DFT results

Ta-Bi-Ge-O glass (cation ratio Ta:Bi:Ge = 52:35:13) / r2SCAN+rVV10 (remark: a learned potential made the glass; this method failed its lab check; its conductivities tend to be low) / thermal conductivity at 600 K from Allen-Feldman theory: 0.683 W/m·K